We ran MEAM (force field) on body-centered cubic V ((111) plane strained biaxially by +2%) and found that its energy difference ΔE with respect to the unstrained lattice is 6.657 meV per atom and its mean biaxial stress (tension positive) is 3.769 GPa.